First-principles data

SnSO$_{4}$ (tin(II) sulfate) in #62 by DFT (r2SCAN) => enthalpy of formation -1.47 eV atom⁻¹; vs observed: formation enthalpy = -887 kJ/mol
Ac$_{2}$LiNaO$_{2}$Te$_{2}$ in #129 by r2SCAN+rVV10 => enthalpy of formation -2.49 eV atom⁻¹
Cs6Cu12ScTi2Mo2ReTe8Se12S4 in C2, (001) surface by DFT (r2SCAN) => surface formation energy 0.16 J/m²
V$_{8}$Hf$_{3}$TlO$_{24}$ in #1 by hybrid DFT (HSE06) => atomic volume 14.2 Å³/atom
PbSn3O8 in P2/m by r2SCAN+rVV10 (remark: the crystal is unstable) => energy cost of O$_{2}$ loss 0.37 eV per molecule
BC8 elemental tin by DFT (PBEsol) => crystallographic density D$_{x}$ 6.27 g/cm³, E$_{hull}$ (compound itself excluded from the hull) 87 meV per atom, total density of states (TDOS) at E$_{F}$ 0.29 per eV per atom; vs observed: Sn (β, white, I41/amd): density = 7298 kg/m³ (298 K)
AlGaTe$_{3}$ in #9 by derived from HSE06, and from the study of doping limits (r2SCAN+rVV10, against HSE06's band edges) => energy difference between the n-type and p-type doping limits 1.55 eV
RhCaO$_{3}$ in #62 by DFT (r2SCAN) => enthalpy of formation -1.92 eV atom⁻¹